{"formula": "Ac2NdTe6Tl3", "sg": "C2/m, No. 12", "xc": "r²SCAN+rVV10 shifted to the HSE06 gap", "refractive index at 589 nm (perpendicular to the ab plane)": 3.29, "refractive index at 589 nm (along b)": 3.31, "refractive index at 589 nm (along a)": 3.31}
{"formula": "Ba2BrCl3", "sg": "P-4m2, No. 115", "xc": "r²SCAN+rVV10 shifted to the HSE06 gap", "refractive index at 589 nm (across c)": 1.74, "refractive index at 589 nm (along c)": 1.75}
{"formula": "As2PaRb", "sg": "R-3m, No. 166", "xc": "r²SCAN+rVV10 shifted to the HSE06 gap", "refractive index at 589 nm (across c)": 5.34, "refractive index at 589 nm (along c)": 3.14}
{"formula": "F6HfHg3O2", "sg": "R-3m, No. 166", "xc": "r²SCAN+rVV10 shifted to the HSE06 gap", "refractive index at 589 nm (across c)": 1.95, "refractive index at 589 nm (along c)": 1.72}